## NbCr<sub>2</sub>CN<sub>2</sub> [P3m1]
SevenNet-0 (machine-learned potential) results
C<sub>11</sub>: 242.4 GPa
C<sub>12</sub>: 258.2 GPa
C<sub>13</sub>: 135.7 GPa
C<sub>33</sub>: 520.2 GPa
C<sub>44</sub>: -23.26 GPa

## zinc diselenide [Pa-3], lattice fixed to that of CdSe<sub>2</sub>
LDA results
remark: doubtful: a control may not isolate what it is meant to, or may not be quite as described
C<sub>11</sub>: 18.72 GPa
C<sub>12</sub>: 33.23 GPa
C<sub>44</sub>: 31.30 GPa

## PtCd<sub>4</sub> [P4/nbm]
MACE-MPA-0 (machine-learned potential) results
C<sub>11</sub>: 53.44 GPa
C<sub>12</sub>: 43.29 GPa
C<sub>13</sub>: 38.19 GPa
C<sub>33</sub>: 52.23 GPa
C<sub>44</sub>: -5.69 GPa

## Au5Pb2O6 [P-31m]
SevenNet-0 (machine-learned potential) results
C<sub>11</sub>: 99.26 GPa
C<sub>12</sub>: 91.52 GPa
C<sub>13</sub>: 75.40 GPa
C<sub>33</sub>: 140.1 GPa
C<sub>44</sub>: 22.56 GPa

## LiBiO2 [P4mm]
r²SCAN+D4 results
remark: doubtful: the cell is unstable against strain in DFT
C<sub>11</sub>: 119.1 GPa
C<sub>12</sub>: 122.5 GPa
C<sub>13</sub>: 15.79 GPa
C<sub>33</sub>: 39.22 GPa
C<sub>44</sub>: 9.50 GPa

## VMoSe<sub>5</sub> [I4mm]
PET-MAD-S 1.6 (machine-learned potential) results
C<sub>11</sub>: 77.23 GPa
C<sub>12</sub>: 81.08 GPa
C<sub>13</sub>: 26.58 GPa
C<sub>33</sub>: 57.90 GPa
C<sub>44</sub>: 10.17 GPa

## PbSe [F-43m]
PBEsol results
remark: doubtful: the cell is unstable against strain in DFT
C<sub>11</sub>: 35.85 GPa
C<sub>12</sub>: 33.50 GPa
C<sub>44</sub>: -7.36 GPa

## TiRuO<sub>3</sub> [R3c]
PET-OMat-S (machine-learned potential) results
remark: doubtful: it relaxed to a cell whose proportions differ from the given one's by over 8%
C<sub>11</sub>: 170.8 GPa
C<sub>12</sub>: 260.2 GPa
C<sub>13</sub>: 218.9 GPa
C<sub>33</sub>: 309.8 GPa
C<sub>44</sub>: 112.9 GPa

## MoAg [R-3m]
PET-OMat-S (machine-learned potential) results
C<sub>11</sub>: 208.7 GPa
C<sub>12</sub>: 236.4 GPa
C<sub>13</sub>: 84.20 GPa
C<sub>33</sub>: 242.4 GPa
C<sub>44</sub>: 49.98 GPa

## CaCdZnSe3 [P3m1]
PBEsol results
remark: doubtful: the cell is unstable against strain in DFT
C<sub>11</sub>: 62.61 GPa
C<sub>12</sub>: 37.34 GPa
C<sub>13</sub>: 33.90 GPa
C<sub>33</sub>: 82.27 GPa
C<sub>44</sub>: -3.42 GPa

## cubic Ag2O [Pn-3m]
optB88-vdW results
C<sub>11</sub>: 75.66 GPa
C<sub>12</sub>: 76.23 GPa
C<sub>44</sub>: -1.96 GPa

## ordered Sn<sub>0.25</sub>Si<sub>0.75</sub> [P3m1], lattice fixed to that of GeSi<sub>3</sub>
GFN1-xTB (tight binding) results
C<sub>11</sub>: 145.9 GPa
C<sub>12</sub>: 86.83 GPa
C<sub>13</sub>: 75.04 GPa
C<sub>33</sub>: 184.9 GPa
C<sub>44</sub>: -9.08 GPa

## RbCd<sub>2</sub>AsS [I-4m2]
PET-OMAD-S (machine-learned potential) results
remark: doubtful: the cell is unstable against strain in DFT
C<sub>11</sub>: 56.49 GPa
C<sub>12</sub>: 24.79 GPa
C<sub>13</sub>: 18.78 GPa
C<sub>33</sub>: 83.51 GPa
C<sub>44</sub>: -22.17 GPa

## ordered Rb<sub>0.5</sub>Li<sub>0.5</sub>CuTe [P-3m1]
PET-OMAD-S (machine-learned potential) results
C<sub>11</sub>: 78.84 GPa
C<sub>12</sub>: 29.16 GPa
C<sub>13</sub>: 14.99 GPa
C<sub>33</sub>: 51.60 GPa
C<sub>44</sub>: 7.27 GPa

## ScBN<sub>2</sub> [P3m1]
PBE results
remark: doubtful: the cell is unstable against strain in DFT
C<sub>11</sub>: -17650 GPa
C<sub>12</sub>: 17940 GPa
C<sub>13</sub>: 140.1 GPa
C<sub>33</sub>: 392.4 GPa
C<sub>44</sub>: -1731 GPa

## AgPd<sub>2</sub>AuSb<sub>2</sub> [P3m1]
MACE-MPA-0 (machine-learned potential) results
C<sub>11</sub>: 118.6 GPa
C<sub>12</sub>: 102.8 GPa
C<sub>13</sub>: 74.52 GPa
C<sub>33</sub>: 80.30 GPa
C<sub>44</sub>: 6.68 GPa